Calculations on a Zn4HgMg7O12(11-20) slab [P3m1] with r²SCAN yield a γ_surf of 1.8 J m⁻².
With r2SCAN+rVV10, we obtain for a CsSbI4(130) slab [C2/c] a γ_surf of 0.2 J m⁻².
With r2SCAN+rVV10, we obtain for a SnGa4Sb2S(110) slab [I-42m] a γ_surf of 0.7 J m⁻².
With r2SCAN+rVV10, we obtain for a C2N2S(001) slab [Cmce] a γ_surf of 0.1 J m⁻².
With PBEsol, we obtain for a Pt5CuS8(311) slab [F-43m] a γ_surf of 0.8 J m⁻².
Calculations on a Cd2Rh3Ni(02-21) slab [R-3m] (without spin polarization) with r²SCAN yield a γ_surf of 1.6 J m⁻².
Calculations on a SnPbSe2(0001) slab [R-3m] with RPBE yield a γ_surf of 0.1 J m⁻².
Calculations on the (100) surface of Y8RhPd8Bi7 [F-43m] with r²SCAN yield a γ_surf of 1.0 J m⁻².